When Rh impurity in HfC (Fm-3m, no. 225) (chemical potentials bounded by the elemental phases or spontaneous vacancy formation, competing compounds not considered) is calculated with optB86b-vdW on r²SCAN geometries (remark: the same calculation in r2SCAN missed its lab check; this route is in doubt), the equilibrium activation energy Q for diffusion via Hf vacancies in the Hf-rich limit, measured from its lowest-energy site is 11.77 eV and the equilibrium activation energy for diffusion by the Hf vacancy mechanism, relative to its most stable site (C-rich limit) is 10.04 eV.